K2GaCl5 [I4mm]
functional: DD-RSH-CAM
calculated band gap: 7.37 eV

tetragonal Co8B3C [P422, no. 89]
functional: HISS
remark: doubtful: the cell isn't fully relaxed
calculated band gap: 0.00 eV